Calculated properties

HSE06 run on double perovskite Sr2AlNbO6 finished: calculated max. energy gap near E_F = 4.514 eV, calculated energy gap between occupied and unoccupied states = 4.514 eV
PBEsol run on ordered ZnS0.25Se0.25Te0.5 (space group Pmm2, no. 25), neutral Se on the S site (SeS), calculated in a cell of 32 atoms finished: calculated max. energy gap near E_F = 0.931 eV, calculated energy gap between occupied and unoccupied states = 0.931 eV